{"formula": "CuIn₃As₂Se₂", "sg": "P-4m2, #115", "case": "neutral As-on-Cu antisite defect, 32-atom supercell, referenced to the pure elements", "xc": "DFT (r2SCAN)", "E_form [eV]": 3.13}